Calculated properties

In the lab, Mn3O4 (I41/amd) shows an ordered moment of 3.64 μB (hausmannite, for Mn, 4.7 K, octahedral B site).
Q: What does hybrid DFT (HSE06) give for manganese(II,III) oxide [No. 141]?
A: The maximum spin magnetic moment on a single atom is 4.418 Bohr magnetons.

Q: What does HSEsol give for the (11-20) surface of CdPbSeTe [P3m1] (4.6 Å film)?
A: The calculated minimum direct band gap is 2.846 eV.

Task: estimate the DFT-PBEsol result for the (11-20) facet of ordered GaP₀.₄As₀.₆ [No. 160] (3.9 Å film).
Answer: electron affinity χ 3.75 eV

Q: What does r2SCAN+D3(BJ) give for the tantalum tungsten sulfide TaW₃S₈ [No. 25]?
A: The cell length a is 3.210 Å, the cell parameter along the b axis is 12.27 Å and the cell length c is 5.565 Å.